Crystal; Space group; System; Theory; Remark; Surface energy γ [J m⁻²]
Ni2TiSi; P63/mmc; (11-20) surface, no spin; r²SCAN; -; 2.4
La2(CN2)3; R-3c; (12-35) surface; r²SCAN; perhaps lowered by a distortion; 0.6